Within DFT (r2SCAN), a (001)-oriented surface of SnTe3 (space group P21) is found to have an ionization potential of 4.65 eV.